band alignment in G0W0 (on r2SCAN's bands) predicts that the (0001) surface of BaSnPoO6 [P312] has an E_vac − E_VBM (G0W0, lowest-energy surface) of 6.28 eV and an EA (G0W0) of 2.52 eV. band alignment in G0W0 (on r2SCAN's bands) gives the (100) facet of baddeleyite-type NbON an E_vac − E_VBM (G0W0, lowest-energy surface) of 7.75 eV and an EA (G0W0) of 5.29 eV. band alignment in G0W0 (on r2SCAN's bands) gives the (101) surface of Zn2GeSe4 [I-42m] an E_vac − E_VBM (G0W0, lowest-energy surface) of 7.00 eV and an EA (G0W0) of 4.11 eV. Experimentally, SiC (4H, P63mc) has an electron affinity of 3.2 eV. Experimentally, SiC (phase not stated) has an ionisation energy of 6.46 eV (p-type; sum of electron affinity and band gap). G₀W₀@r2SCAN, with the vacuum from r2SCAN gives the (10-10) surface of 2H-SiC [P63mc] an E_vac − E_VBM (G0W0, lowest-energy surface) of 6.65 eV and an EA (G0W0) of 3.14 eV. band alignment in G0W0 (on r2SCAN's bands) gives the (10-11) facet of PbSi2O6 [P-31m] an E_vac − E_VBM (G0W0, lowest-energy surface) of 9.47 eV and an EA (G0W0) of 6.21 eV. band alignment in G0W0 (on r2SCAN's bands) gives the (0001) facet of MgSnI4 [P-31m] an E_vac − E_VBM (G0W0, lowest-energy surface) of 6.81 eV and an EA (G0W0) of 3.32 eV. band alignment in G0W0 (on r2SCAN's bands) gives the (100) facet of ZnAl2Se4 [I-4] an E_vac − E_VBM (G0W0, lowest-energy surface) of 8.17 eV and an EA (G0W0) of 4.19 eV. band alignment in G0W0 (on r2SCAN's bands) gives the (12-32) facet of ZnAl2Se3S [R-3m] an E_vac − E_VBM (G0W0, lowest-energy surface) of 7.23 eV and an EA (G0W0) of 4.14 eV. band alignment in G0W0 (on r2SCAN's bands) gives the (100) facet of CdW2O2S5 [C2] an E_vac − E_VBM (G0W0, lowest-energy surface) of 7.94 eV and an EA (G0W0) of 5.12 eV. band alignment in G0W0 (on r2SCAN's bands) gives the (11-20) facet of Bi2HgTiO6 [R3] an E_vac − E_VBM (G0W0, lowest-energy surface) of 6.78 eV and an EA (G0W0) of 3.39 eV. band alignment in G0W0 (on r2SCAN's bands) gives the (0001) surface of ZrNBr [R-3m] an E_vac − E_VBM (G0W0, lowest-energy surface) of 7.14 eV and an EA (G0W0) of 4.54 eV. band alignment in G0W0 (on r2SCAN's bands) gives the (10-11) facet of PbTi2O6 [P-31m] an E_vac − E_VBM (G0W0, lowest-energy surface) of 8.30 eV and an EA (G0W0) of 5.88 eV.